First-principles data

CoNi5 (R32)
functional: DFT (r2SCAN)
enthalpy of formation: 0.03 eV/atom

Na2CoO3 (Fddd)
functional: DFT (r2SCAN)
enthalpy of formation: -1.46 eV/atom

Ca3BeSiN4 (C2)
functional: DFT (r2SCAN)
volume: 12.1 Å3/atom

FeReN2 (P-6m2)
functional: DFT (r2SCAN)
total magnetic moment per atom: 0.79 Bohr magnetons per atom